Calculated properties

Calculations on Y3LuB4 (Cm) (+1.6% biaxial (001) strain at constant perpendicular cell length) with GGA-PBEsol (remark: without LO-TO splitting) yield a highest optical phonon frequency at Γ of 912 cm⁻¹.
With SOGGA, we obtain for MgNi2Ga (P4/mmm) (on the lattice of MgPd2Ga) an average DOS within approximately ±0.2 eV of the Fermi level of 0.657 states/eV per atom, a mean Fermi speed of 4.227 10⁵ m/s and a largest local spin magnetic moment μ_spin of 0.000 Bohr magnetons.
With LAK, we obtain for Mg2TiRh4In (P4/mmm) a cell volume per atom of 15.7 Å³/atom.
With r²SCAN, we obtain for ZnAl4As4S (R3m) a mass per unit volume of 3.763 g/cm^3, an average nearest-neighbour interatomic distance of 2.402 angstrom, a lattice parameter along the a axis of 3.987 angstrom, a cell length c of 48.57 angstrom and a mean bond length between the Al site and its 4 nearest neighbours of 2.438 angstrom.
Calculations on In2SeS (R3m) with PET-MAD-S 1.6+D3(BJ) (machine-learned potential) yield a frequency of the lowest Γ-point optical mode (negative values denote imaginary frequencies) of 39.41 cm⁻¹.
Calculations on BaAg2SiS3Se (P1) with HSE (remark: doubtful) yield a frequency of the lowest Γ-point optical mode (negative values denote imaginary frequencies) of 21.71 cm⁻¹.
With GGA-PBEsol, we obtain for Ru6GeSi2 (P-6) a ρ(300 K) of 111.2 μΩ-cm.
With HSE12s, we obtain for Zr2VAl3 (R-3m) a theoretical energy band gap of 0.00 eV.
Calculations on Be2Zn3CdSe2Te4 (C2) ([100] axis strained uniaxially by -2%) with HSE yield a theoretical energy band gap of 2.12 eV.
Calculations on Pb2AuI7 (P-1) with GGA-PBEsol yield a theoretical energy band gap of 0.89 eV.
Calculations on Mg4AgAl (I422) with r²SCAN yield a cell volume per atom of 20.6 Å³/atom.
With r²SCAN, we obtain for HfNb2RuN4 (P3m1) a mass per unit volume of 9.826 g/cm^3, an average nearest-neighbour interatomic distance of 2.137 angstrom, a lattice parameter along the a axis of 3.049 angstrom, a cell length c of 10.94 angstrom and a mean bond length between the Ru site and its 6 nearest neighbours of 2.285 angstrom.